SnSiC2 (space group P-4m2) (-0.8% uniaxial strain along [100]) was studied in DFT (PBE), where its hole effective mass (harmonic mean over directions) equals 0.370 m_e, its strain energy per atom equals 0.906 meV per atom and its σ_uniaxial (tensile > 0) equals -2.580 GPa.
Within DFT (PBE), Ce3HfO8 (space group P4/mmm) (external pressure of 1.5 GPa) (remark: doubtful) is found to have a hole effective mass (harmonic mean over directions) of 1.503 m_e.
MgBiSbSe4 (space group C2/m) (+1% uniaxial strain along [100]) was studied in DFT (PBEsol) (remark: doubtful: the differences between the cells may be largely numerical noise or rounding), where its hole effective mass (harmonic mean over directions) equals 0.990 m_e.
Within r2SCAN+rVV10, LaBiAl2O6 (space group Imm2) is found to have a hole effective mass (harmonic mean over directions) of 1.394 m_e.
SnGeO4 (space group Pmn21) (+2% equibiaxial strain in (010)) was studied in LAK, where its hole effective mass (harmonic mean over directions) equals 1.710 m_e.
A two-dimensional crystal of W2SSe3 (uniaxial strain of +1.6% in the sheet plane, transverse to the shortest primitive vector, no Poisson relaxation) was studied in r2SCAN meta-GGA, where its hole effective mass (harmonic mean over directions) equals 0.408 m_e, its strain energy per atom equals 3.130 meV per atom and its uniaxial stress as force per unit width (positive for tension) equals 2.045 N/m.
Within rev-vdW-DF2, W3MoS8 (space group Pmm2) (+1.6% equibiaxial strain in (010)) is found to have a hole effective mass (harmonic mean over directions) of 0.594 m_e.
Within DFT (PBEsol), Mg2SiO4 (space group Fd-3m) (-1% biaxial strain in the (001) plane) (remark: doubtful) is found to have a hole effective mass (harmonic mean over directions) of 8.170 m_e.
Within r2SCAN meta-GGA, YTaO4 (space group P-4m2) is found to have a hole effective mass (harmonic mean over directions) of 1.377 m_e.
Within r2SCAN meta-GGA, ZrGeSiO6 (space group P2) (on the lattice of TiGeSiO6) (remark: doubtful) is found to have a hole effective mass (harmonic mean over directions) of 2.502 m_e.
Within rev-vdW-DF2, orthorhombic SiSe2 (space group Ibam) (+3% biaxial strain in the (100) plane, other dimensions held) is found to have a hole effective mass (harmonic mean over directions) of 1.293 m_e, a strain energy per atom of 8.360 meV per atom and a mean in-plane stress σ∥ (positive = tensile) of 1.636 GPa.
Within r2SCAN meta-GGA, Ga3AlB2N6 (space group Cm) is found to have a hole effective mass (harmonic mean over directions) of 0.667 m_e.
Mg2Zn3S4Se (space group R3m) (+4.5% [11-20] uniaxial strain) was studied in DFT (PBE), where its hole effective mass (harmonic mean over directions) equals 0.629 m_e, its strain energy per atom equals 8.651 meV per atom and its σ_uniaxial (tensile > 0) equals 2.800 GPa.
Sc3GaO6 (space group R3) (external pressure of 5 GPa) was studied in DFT (PBEsol), where its hole effective mass (harmonic mean over directions) equals 1.233 m_e.
Within DFT (PBEsol), SnHf5N8 (space group R-3m) is found to have a hole effective mass (harmonic mean over directions) of 0.633 m_e.
PbCdSe2 (space group R-3m) was studied in TPSS, where its hole effective mass (harmonic mean over directions) equals 0.463 m_e.
Within DFT (PBEsol), ScGaN2 (space group P-4m2) (+3% [100] uniaxial strain) is found to have a hole effective mass (harmonic mean over directions) of 1.323 m_e, a strain energy per atom of 6.250 meV per atom and a σ_uniaxial (tensile > 0) of 5.116 GPa.
Ge3SiO8 (space group P2/m) was studied in PW91, where its hole effective mass (harmonic mean over directions) equals 1.358 m_e.
Within revPBE+D3(BJ), GaAlN2 (space group P3m1) (+3% biaxial strain in the (0001) plane) is found to have a hole effective mass (harmonic mean over directions) of 0.587 m_e.
Within DFT-LDA, InGa2AlO6 (space group R3) (remark: doubtful) is found to have a hole effective mass (harmonic mean over directions) of 1.611 m_e.
Within DFT (PBE), YInN2 (space group P3m1) (remark: doubtful) is found to have a hole effective mass (harmonic mean over directions) of 2.136 m_e.
WMoO6 (space group P21) was studied in r2SCAN meta-GGA (remark: doubtful), where its hole effective mass (harmonic mean over directions) equals 1.650 m_e.
Within PW91, BaZnOSe (space group Pm) (-1.5% biaxial strain in the (001) plane) is found to have a hole effective mass (harmonic mean over directions) of 0.627 m_e.
Within r2SCAN meta-GGA, LiNO3 (space group R-3c) (remark: doubtful) is found to have a hole effective mass (harmonic mean over directions) of 3.690 m_e.
AlTaO4 (space group Pbcn) (+0.5% equibiaxial strain in (001)) was studied in DFT-LDA, where its hole effective mass (harmonic mean over directions) equals 1.418 m_e.
Within PW91, zinc-blende AlN (-2% equibiaxial strain in (111)) is found to have a hole effective mass (harmonic mean over directions) of 0.682 m_e, a strain energy per atom of 13.63 meV per atom and a mean in-plane stress σ∥ (positive = tensile) of -10.47 GPa.
BeCd2S2Se (space group P3m1) was studied in DFT (PBE), where its hole effective mass (harmonic mean over directions) equals 0.355 m_e, its Hill-averaged shear modulus GH equals 20.99 GPa, its Young's modulus (Voigt–Reuss–Hill average) equals 56.13 GPa, its C11 equals 82.04 GPa and its C12 equals 39.84 GPa.
Within optB88-vdW, WMo3Te8 (space group Imm2) is found to have a hole effective mass (harmonic mean over directions) of 1.301 m_e.
cubic perovskite SrSnO3 (external pressure of 16 GPa) was studied in r2SCAN meta-GGA (remark: doubtful), where its hole effective mass (harmonic mean over directions) equals 0.965 m_e.
BiScSeTe2 (space group R3m) was studied in MS2, where its hole effective mass (harmonic mean over directions) equals 0.148 m_e.
In2Ga3N5 (space group R3m) was studied in DFT-LDA (remark: doubtful: the gap is so narrow that the bands may be inverted), where its hole effective mass (harmonic mean over directions) equals 0.148 m_e.
zinc-blende InP (space group F-43m) was studied in PBE+D4, where its hole effective mass (harmonic mean over directions) equals 0.123 m_e. In experiments on it, the hole mass is 0.6 m_e (298 K, density-of-states).